Calculated properties

According to DFT-HSE06, N substituting for O (NO) (site 1 of 2) in trirutile-type MgBi2O6 (site fraction 1/24) has a computed widest gap near the Fermi level of 1.008 eV, a computed gap between filled and empty levels of 1.008 eV, a net spin moment of the cell of 1 μB and a largest spin moment on one atom of 0.874 μB. As measured, undoped MgBi2O6 (P42/mnm) has an optical gap of 1.61 eV (diffuse reflectance). According to DFT-PBEsol, BaSrPt (P3m1, trigonal) has a formation energy of -0.58 eV per atom. At the DFT-r2SCAN level, Ba2Ag2S2Se (C2/m, monoclinic) shows a formation energy of -1.42 eV per atom. According to PET-MAD-S 1.6 (machine-learned potential), Al substituting for Sn (AlSn) (site 1 of 3) in Ba2AgIn3Sn4 (C222, orthorhombic) (site fraction 1/12) has a substitution energy of 0.12 eV.